With GGA-PBEsol, we obtain for kotoite-type Mg<sub>3</sub>(BO<sub>3</sub>)<sub>2</sub> a ρ of 3.09 g/cm³. Experimentally, it has a density of 3.1 g/cm³ (kotoite, natural mineral).
With r2SCAN+rVV10, we obtain for ThOBr<sub>2</sub> (space group R3m, rhombohedral) a ρ of 6.75 g/cm³, an energy above the lowest-energy combination of other phases of -29 meV atom⁻¹ and an atomisation energy per atom of 5.92 eV atom⁻¹.
Calculations on LuRu3C (space group Pm-3m) with r²SCAN yield a ρ of 11.76 g/cm³, an energy above the lowest-energy combination of other phases of -35 meV atom⁻¹, an atomisation energy per atom of 6.45 eV atom⁻¹ and a DOS at the Fermi level of 0.46 per eV per atom.
Calculations on ZnSb2O4 (space group Pbcn) with r2SCAN+D4 yield a ρ of 5.79 g/cm³ and an energy above the lowest-energy combination of other phases of 48 meV atom⁻¹.
With r²SCAN, we obtain for RhCu4Zn (space group Cmmm) a ρ of 9.61 g/cm³, an energy above the lowest-energy combination of other phases of 33 meV atom⁻¹, an atomisation energy per atom of 3.86 eV atom⁻¹ and a DOS at the Fermi level of 0.35 per eV per atom.
Calculations on La<sub>3</sub>O<sub>4</sub>I (space group P4/mmm, tetragonal) with r²SCAN yield a ρ of 5.99 g/cm³, an energy above the lowest-energy combination of other phases of 0 meV atom⁻¹ and an atomisation energy per atom of 6.51 eV atom⁻¹.
Calculations on CdBeO2 (space group Pna21) with r2SCAN+rVV10 yield a ρ of 6.12 g/cm³, an energy above the lowest-energy combination of other phases of 96 meV atom⁻¹ and an atomisation energy per atom of 4.80 eV atom⁻¹.
With r²SCAN, we obtain for LaNiGa (space group Pnma, orthorhombic) a ρ of 7.56 g/cm³, an energy above the lowest-energy combination of other phases of 41 meV atom⁻¹, an atomisation energy per atom of 4.38 eV atom⁻¹ and a DOS at the Fermi level of 0.62 per eV per atom.
Calculations on RbNa<sub>3</sub>Li<sub>2</sub>Sb<sub>2</sub> (space group R-3m, rhombohedral) with r2SCAN+rVV10 yield a ρ of 3.18 g/cm³ and an atomisation energy per atom of 2.20 eV atom⁻¹.
Calculations on LuCu4Be (space group R3m) with r²SCAN yield a ρ of 9.27 g/cm³, an energy above the lowest-energy combination of other phases of 13 meV atom⁻¹, an atomisation energy per atom of 4.15 eV atom⁻¹ and a DOS at the Fermi level of 0.39 per eV per atom.
Calculations on ScZr3 (space group I4/mmm) with GGA-PBE yield a ρ of 5.69 g/cm³, an energy above the lowest-energy combination of other phases of 54 meV atom⁻¹, an atomisation energy per atom of 5.65 eV atom⁻¹ and a DOS at the Fermi level of 1.59 per eV per atom.
With GGA-PBE, we obtain for PaIr3 (space group Pm-3m) a ρ of 19.70 g/cm³, an energy above the lowest-energy combination of other phases of -244 meV atom⁻¹, an atomisation energy per atom of 8.08 eV atom⁻¹ and a DOS at the Fermi level of 0.47 per eV per atom.